DFT results

1. ScGeNO2 (Imma, no. 74), using the ScTiNO2 cell parameters: r²SCAN theoretical energy gap 1.08 eV
2. In2Rh8TiHf5 (P2/m, no. 10), under biaxial strain of +2.4% in the (100) plane, other dimensions fixed: GGA-PBEsol theoretical energy gap 0.00 eV